Simulation summary

LaRhSi3 (space group I4mm), Ga-on-Si substitution (5-fold site), doped with 16.7% gallium
functional: GGA-PBEsol
DOS within ~0.4 eV of EF: 0.326 states/eV per atom

Ge2TaTiZr (space group Cmmm)
functional: AM05
remark: doubtful: it includes the strain energy of another functional's geometry
mixing enthalpy with respect to P4/mbm Ti2TaGe2 and P4/mbm Zr2TaGe2: 22.51 meV per atom

CoFe2Ni3(010) surface (space group Cmmm), film thickness 20.9 Å
functional: DFT-LDA
remark: doubtful: it includes the strain energy of another functional's geometry
surface formation energy: 2.89 J m⁻²

Co5Pt4, (110) thin film, slab thickness ca. 11 Å, Miller indices {100} in the underlying cubic lattice, Fe substitution at the outermost Co positions
functional: HSE
magnetic moment: 1.50 μB per atom

As3Ge2Mg2P (space group C2)
functional: r²SCAN
cell volume per atom: 23.9 Å3/atom

CRu3Zr (space group Pm-3m), Mo-on-Zr substitution, on 1 of 8 sublattice sites
functional: GGA-PBEsol
substitution energy E_sub: 2.76 eV

B3Ba4N6Na (space group Im-3m), neutral Ba self-interstitial, supercell of 28 atoms
functional: HSE
calculated max. energy gap near EF: 1.404 eV
calculated electronic gap between occupied and empty levels: 0.000 eV

BiSc4Se2Te (space group I-4m2)
functional: MS0
calculated energy band gap: 0.00 eV